| formula | symmetry | system | method | remark | result |
|---|---|---|---|---|---|
| Ti(CH3)F3* dissociation to TiF3* + CH3* on Al3Ti(110)-Al | - | - | optB88-vdW//rev-vdW-DF2 | this method puts whole depositions too far uphill | reaction energy with each species adsorbed separately 0.60 eV |
| Si-N bond scission by aqueous H3PO4 in Si(NH2)(OH)2-NHSiH3 (a model cluster for Si3N4) | - | 3 further explicit waters, etchant at 1 mol/L, associative path | B3LYP-D4/C-PCM | this method missed its lab check; probably overstates the barrier, as another protonated group would leave first; ωB97M-V's Si-N barriers are far below those from measured etch rates | free energy difference at 25 °C between the two points that fix the ωB97M-V barrier (upper minus lower) 21.3 kJ mol⁻¹ |
| a-InGaZnO4 obtained at a quenching rate of 270 K ps⁻¹ | - | O atom (neighbours Ga at 1.91 Å (which has 4 O), Zn at 1.97 Å (4 O), Zn at 2.05 Å (5 O), In at 2.63 Å (6 O); 1.75 Å from the defect) at an O vacancy (charge +2; the missing O was bonded to 1 In, 1 Ga and 1 Zn; nearest metals Ga at 1.7 Å, Zn at 2.4 Å, In at 2.9 Å, Zn at 3.1 Å and In at 3.6 Å), 1 eV broadening, energy scale calibrated to ZnO's measured peak | LAK with a full core hole on r²SCAN geometries | such values missed their lab check; a learned potential made the glass; the structure isn't a minimum in HSE06 | X-ray absorption onset E_onset at the O K edge (0.25 Mb criterion) 531.54 eV; centroid energy of the O K-edge absorption spectrum between 528 and 548 eV 538.25 eV; oxygen K-edge absorption peak energy (1st of 3 peaks) 532.5 eV; O K-edge absorption peak energy (2nd of 3 peaks) 535.1 eV; oxygen K-edge NEXAFS peak position (3rd peak out of 3) 541.9 eV |
| the bcc W(110) / 7 F atoms per nm² / fcc Cu(111) junction | - | listed from the bottom up, matched at 14:18 surface cells, strained by up to 1.3%, each crystal's close-packed rows turned from the last one's by 6° | RPBE | the same calculation in r2SCAN missed its lab check; an idealized interface; the parted faces rebuild; a lower structure may exist | work of separation at the weakest cut 1.11 J m-2 |
| scission of surface-bound CH3N(CH3)CHC into surface-bound N(CH3)2 and CHC on the Al/Ni termination of NiAl(110) | - | - | RPBE//rev-vdW-DF2 | not checked against measurements | reaction energy with each species adsorbed separately 0.60 eV |
| low quartz (SiO2) | - | interstitial hydrogen complexed with an oxygen self-interstitial, charge 0, spin 1/2, about C1 symmetry, nucleus: O with 1 H at 0.98 Å and 1 Si at 1.95 Å, part of the defect and with the most spin | r²SCAN on HSE06 geometries | - | eQV_zz/h at the ¹⁷O nucleus 10.2 MHz; site spin magnetisation (Voronoi-cell integration) 0.660 electrons |
| diamond cubic Si | - | substitutional cobalt atom, charge -2, spin 3/2, about Td symmetry, nucleus: Si with 1 Co at 2.31 Å and 3 Si at 2.34 to 2.35 Å, 2.31 Å from the atom with the most spin, mean of 4 alike | DD-PBE0 on HSE06 geometries | sensitive to the k-mesh | site spin magnetisation (Voronoi-cell integration) 0.102 electrons |
| amorphous multicomponent oxide with In, Ga and Zn cations in a mole ratio of 3:1:2 | - | Zn atom (bonded to 5 O; 3.73 Å from the defect) at an O vacancy (charge 0; the missing O was bonded to 2 In, 1 Ga and 1 Zn; nearest metals In at 1.5 Å, In at 1.7 Å, Ga at 2.3 Å, Zn at 2.9 Å and Ga at 3.4 Å) | r2SCAN | not checked against measurements; a learned potential made the glass; includes a lasting rearrangement of the glass; with the core hole its sign may differ | initial-state contribution to the Zn 1s binding energy shift from the average over Zn atoms in the defect-free film 0.13 eV; ΔE_B(Zn 1s, initial state) with respect to the same site in the defect-free cell 0.01 eV |
| Cl* on clean Au(111) | - | coverage 0.86 per nm² | RPBE | the real surface's reconstruction is left out | shortest bond from adsorbate Cl to surface Au 2.70 Å |
| free pair of neutral silicon and indium atoms | - | lowest electronic state found, classical scattering by the repulsive part of the potential, Si striking In at rest, by laboratory energy | scalar-relativistic r²SCAN | not checked against measurements | nuclear stopping cross section per target atom at a projectile energy of 124 eV 150 eV Å²; nuclear stopping cross section per target atom at a projectile energy of 373 eV 276 eV Å²; nuclear stopping cross section per target atom at a projectile energy of 1245 eV 474 eV Å²; nuclear stopping cross section per target atom at a projectile energy of 3734 eV 679 eV Å² |
| reactant complex of the gas-phase reaction Si(CH3)3(NHSi(CH3)3) + Si(OH)(CH3)(OSiH3)2 → Si(CH3)(OSiH3)2(OSi(CH3)3) + Si(CH3)3(NH2) | - | singlet; second reactant: a molecular model of a silanol beside a methyl; surface modeled: a low-k organosilicate | r²SCAN-D4//ωB97X-D3(BJ) | not checked against measurements | ΔH(298 K) relative to separated reactants -43.1 kJ mol⁻¹ |
| gaseous Mo(SiMe3)F5 | - | name: pentafluoro(trimethylsilyl)molybdenum | ωB97M-V//ωB97X-D3(BJ) | spin-contaminated; lacks the spin-orbit correction; the neutral has a lower form | energy of the optimised anion (weakly bound fragments) relative to the anion at the neutral geometry -1.38 eV |
| gas-phase dissociation TiCl3(acac)⁻ → TiCl2(acac) + Cl⁻ | - | acac: acetylacetonato | ωB97M-V//ωB97X-D3(BJ) | not checked against measurements; far from the other functionals | dissociation energy at 0 K 1.83 eV |
| CH3CH(O)CH2NCH2_ad → CH3CH(O)CH2NCH_ad + H_ad on δ-Ni2Si (100) (Ni-terminated, axes b < a < c) | - | - | harmonic transition-state theory on RPBE//rev-vdW-DF2 | - | log10(k_f/s⁻¹) at 200 °C 6.7; log10(k_f/s⁻¹) at 300 °C 7.7; log10(k_f/s⁻¹) at 400 °C 8.4; log₁₀(k_−1/s⁻¹), reverse step, per site with θ = 1 for each reacting adsorbate, T = 300 °C 9.4 |
| Ir | Fm-3m | free-standing 0.44 nm thick (111) film, 2 atomic layers, 300 K, current along [10-1] | PBEsol + non-self-consistent spin-orbit coupling on rescaled r²SCAN geometries | not checked against measurements | Sharvin conductance per unit width 11.7 G₀/nm; specific ballistic conductance G_b/A 2.04 ×10¹⁵ S/m²; conductance per unit cross section relative to bulk in the ballistic limit 1.05; σ/σ_bulk (same constant τ) 0.705 |
| tantalum nitride (Ta2N) | P-31m, no. 162 | titanium diffusing interstitially | r2SCAN | - | QTAIM charge of Ti in the ground-state configuration 0.69 e; m_Ti, lowest-energy state 0.0 μB; ground-state relaxation volume 21.1 Å^3; minimum Ti-N distance in the ground state 1.98 Å; minimum Ti-Ta distance in the ground state 2.16 Å |
| anatase TiO2 co-doped with 2 Ga and 1 Mo on Ti sites per 8 formula units | - | lowest arrangement found, stress-free, space group Cm, the ideal anatase cell's axes a ≤ b | r²SCAN+rVV10 | not checked against measurements; includes local shifts around the defects | avg. Ti polar shift ∥ a 0.000 Å; average polar shift of Ti in the b direction 0.007 Å; average polar displacement of Ti along c 0.024 Å; point-charge polarization with formal ionic charges 1.9 μC/cm² |
| rock salt MgO | - | interstitial carbon, neutral, 2 unpaired electrons, 1e20 defects/cm³ | r²SCAN + T-matrix and Boltzmann transport | this method missed its lab check; leaves out scattering by the defect's spin or reorientation | κ_ph at T = 200 K 55.8 W/m·K; κ_ph at T = 400 K 30.3 W/m·K; κ_ph at T = 600 K 20.4 W/m·K |
| bare Mo(110) slab | - | Mo atom (bonded to 10 C, and to 3 Mo of the surface) of intact adsorbed Mo(C6H6)2, coverage 0.89 per nm² | r²SCAN ΔSCF on r²SCAN+rVV10 geometries | its lab check passed, but had no case like this; partly dissociated, with a bond stretched by over 18%; at best metastable, as a reacted form is lower; less sure for a transition metal in a compound | Mo 3d5/2 BE (vs. E_F, one-point calibration to experiment) 227.98 eV; Mo 3d5/2 BE shift from the substrate signal 0.09 eV; initial-state contribution to the substrate-referenced molybdenum 3d5/2 binding-energy shift 0.08 eV; final-state contribution to the Mo 3d5/2 core-level shift relative to the substrate peak 0.01 eV |
| loss of F⁻ from AlFCl2 on gas-phase electron attachment to leave neutral AlCl2 | - | - | CCSD(T)//ωB97X-D3(BJ) | not checked against measurements | 0 K thermochemical limit for the reaction 3.32 eV |
| fluorinated monoclinic HfO2(-111) surface (18.3 F/nm²) | - | surface O atom (bonded to 3 Hf; 3.3 Å below the adsorbate-free surface's top heavy atom; one of 2 alike) beside intact adsorbed Hf(NMe2)4, coverage 0.76 per nm² | r²SCAN+rVV10 | the surface is metastable, as it has a lower form; a bond of the surface opens | shortest O-Hf bond distance 2.04 Å; d_max(O–Hf) 2.15 Å |
| gas-phase reaction Al(N(CH3)2)2(EtCp) → Al(cyclo[C(CHCH3)CHCHCHCH])(N(CH3)2) + HN(CH3)2 | - | - | optB88-vdW//PBE0-D3(BJ) | not checked against measurements | heat of reaction, ΔH, at 298 K 213.5 kJ mol⁻¹ |
| wurtzite GaN | - | arsenic substitutional on nitrogen complexed with a gallium monovacancy, charge -2, spin 1/2, about Cs symmetry, nucleus: Ga with 3 N at 1.94 to 1.97 Å and 1 As at 2.37 Å, 2.37 Å from the atom with the most spin | r²SCAN on HSE06 geometries | - | ⁶⁹Ga quadrupole coupling constant -8.84 MHz; site spin magnetisation (Voronoi-cell integration) 0.040 electrons |
| Sc at the Σ11 (113)[1-10] symmetric tilt grain boundary in fcc Cu | - | substituting for Cu, 3.14 solute atoms per nm² | r²SCAN + Landauer transport | this method missed its lab check on pure metals' clean boundaries; may not be converged | solute-induced increase in specific grain boundary resistance 0.322 fΩ m²; Sharvin-corrected specific resistance 0.387 fΩ m²; ⟨R⟩, average electron reflection probability 30.5 %; G/A (Landauer) 0.7882 ×10¹⁵ S/m² |